Simulation summary

compound & symmetry & case & functional & remark & result \\
\hline
monoclinic TaV₂N(0 0 1) surface & C2/m, No. 12 & 5.6-Å-thick slab & AM05 & - & magnetic moment per atom 0.3 μ_B/atom \\
tetragonal Sc₅Ir₄Ga & P4/mmm, No. 123 & - & SOGGA11 & - & calculated gap between the highest occupied and lowest unoccupied levels 0.000 eV \\
hexagonal IrGa₂ & P6̄2m, No. 189 & V_Ga⁰ defect (12-fold site), 27-atom cell, Ga-rich growth conditions & r2SCAN+SOC & doubtful: it includes the strain energy of another functional's geometry & defect formation enthalpy ΔHf 1.1 eV \\
tetragonal BaRuPF(1 0 1) surface & P4/nmm, No. 129 & 11.2-Å-thick slab & PBEsol & - & E_surf 1.0 J/m^2 \\
tetragonal LaTa₂Ru₃(1 1 0) surface & P4/mmm, No. 123 & 8.9-Å-thick slab & HSE06 & - & calculated electronic band gap 0.0 eV \\
tetragonal Ti₅Se₄ & I4/m, No. 87 & Sr_Ti defect (12-fold site), 1/15 substitution & r2SCAN+D3(BJ) & - & ΔE_sub 3.9 eV \\
monoclinic LaScGeO₅ & C2/c, No. 15 & S_O defect (site 1 of 3), 10% S substitution & GW (G0W0 from r2SCAN) & - & calculated maximum gap around the Fermi energy 4.264 eV; calculated gap between the highest occupied and lowest unoccupied levels 4.264 eV \\
orthorhombic Ag₄Cu(1 1 0) surface & Pmmm, No. 47 & 4.5-Å-thick slab & PBEsol & - & E_surf 1.1 J/m^2 \\
orthorhombic Sr₂Au₄ZnSi₃ & C222, No. 21 & Al_Si defect (5-fold site), 1/9 substitution & r2SCAN & - & ΔE_sub -0.4 eV \\
tetragonal PtNi₈ & I4/mmm, No. 139 & - & PET-OMat-S (machine-learned potential) & - & softest optical mode frequency at q = 0 (negative if unstable) 133.3 1/cm \\
orthorhombic In₇P₃As₄ & Imm2, No. 44 & As_In⁰ defect (site 2 of 4), supercell size: 28 atoms, reference: pure elements & PET-OMat-S (machine-learned potential) & - & defect formation enthalpy ΔHf 1.4 eV \\
rhombohedral SrMgZn₂ & R3̄m, No. 166 & - & PBEsol & - & calculated electronic band gap 0.0 eV \\
monoclinic ScZr₂Au₆ & C2/m, No. 12 & - & PBEsol & - & N(E) within ~0.2 eV of EF 0.411 states/eV per atom; shear modulus (VRH average) 31.15 GPa; VRH Young's modulus 87.55 GPa; Poisson's ratio νH in the Hill approximation 0.405; polycrystalline longitudinal sound velocity 3.710 km/s; transverse elastic wave velocity in the polycrystal 1.480 km/s \\
B2 VRu & Pm-3m & Mn substituting for V, 1 in 16 & PBEsol & - & N(E) within ~0.4 eV of EF 1.362 states/eV per atom; spin polarization near EF -1.35 %; total spin moment per cell 4.186 μ_B; largest single-site spin moment (m_max) 3.327 μ_B \\
In5N2As2Sb & Cm & (010) surface, 8.0 Å film & PBEsol & - & electron affinity (EA) 4.3 eV \\
PtNi5 & P-3m1 & - & HSE06 & - & calculated electronic band gap 0.0 eV \\
HfZr7N4 & P3m1 & - & r2SCAN+SOC & - & N(E) within ~0.4 eV of EF 0.702 states/eV per atom \\
tetragonal Sc₄In₂O & I4/mmm, No. 139 & Sc_In⁰ defect, 35 atoms/cell & r2SCAN & - & N(E) within ~0.4 eV of EF 0.620 states/eV per atom \\
tetragonal Sc₂Pd₂Pb & P4/mbm, No. 127 & - & PBEsol & - & atomic volume 19 Å³ per atom \\
tetragonal SmBi₂O₄Br & P4/mmm, No. 123 & V_Sm⁰ defect, 32 atoms/cell & HISS & - & total spin moment per cell 12.07 μ_B; largest single-site spin moment (m_max) 4.844 μ_B \\
montebrasite (LiHAlPO₅) & - & V_Al⁰ defect (site 1 of 2), 36 atoms/cell & PBEsol & - & calculated maximum gap around the Fermi energy 5.735 eV; calculated gap between the highest occupied and lowest unoccupied levels 0.000 eV \\
double perovskite Cs₂AgAuCl₆(1 0 0) surface & I4/mmm, No. 139 & 7.2-Å-thick slab & LDA & doubtful: it includes the strain energy of another functional's geometry & E_surf 0.3 J/m^2 \\
hexagonal BaPdO₃(112̄0) surface & P6₃mc, No. 186 & 5.7-Å-thick slab & r2SCAN & - & electron affinity (EA) 3.1 eV \\
BaSrPtZn & R3m & K substituting for Sr, 1 in 7 & PET-OMAD-S (machine-learned potential) & - & ΔE_sub 0.9 eV \\